DFT results

| formula | space group | functional | result |
|---|---|---|---|
| La2HfN2Te2 | I4/mmm | r2SCAN meta-GGA | calculated direct gap E_g,dir with spin-orbit coupling included 0.71 eV |
| Cs5 I1 S2 | I4/mcm, no. 140 | r2SCAN+rVV10 | Cs 5p electron count per atom (filled states) 5.9; occupied Cs 5p band center relative to the valence band maximum -8.59 eV; S 3p electron count per atom (filled states) 5.4; occupied S 3p band center relative to the valence band maximum -0.36 eV; I 5p electron count per atom (filled states) 5.7; occupied I 5p band center relative to the valence band maximum -2.70 eV |
| As1 Bi2 Te6 Tl3 | C2/m, no. 12 | r2SCAN+rVV10 | Tl 6s electron count per atom (filled states) 1.9; occupied Tl 6s band center relative to the valence band maximum -5.15 eV; Tl 6p electron count per atom (filled states) 1.2; occupied Tl 6p band center relative to the valence band maximum -4.06 eV; Bi 6s electron count per atom (filled states) 2.0; occupied Bi 6s band center relative to the valence band maximum -10.87 eV |
| C15H7NO3 | P21 | r2SCAN+rVV10 | electron density-of-states effective mass 4.5 m_0; conduction-band effective DOS at 300 K 2.4e+20 cm⁻³; E_CB2 − E_CB1 0.00 eV; effective mass of holes 6.3 m_0; DOS effective mass m*_DOS (holes) 9.6 m_0; effective density of states in the valence band at 300 K 7.4e+20 cm⁻³ |